First-principles data

Task: estimate the B1WC result for Mg2PtO4 (space group No. 65).
Answer: theoretical E_gap 3.57 eV